crystal & symmetry & system & theory & E$_{vac}$ − E$_{CBM}$ [eV] & experiment \\
\hline
hexagonal zinc telluride (10-10) & #186 & 11.1 Å slab & PBE & 3.14 & ZnTe (F-43m): electron affinity 3.5 eV (approximate value) \\
orthorhombic zinc germanium nitride (100) & - & 8.3 Å slab & optB88-vdW & 4.72 & - \\
AgLiS (100) & #63 & 9.0 Å slab & LDA & 3.36 & - \\
sodalite-type magnesium oxide (001) & - & 9.4 Å slab & revTPSS & 3.43 & MgO (Fm-3m): electron affinity 1 eV \\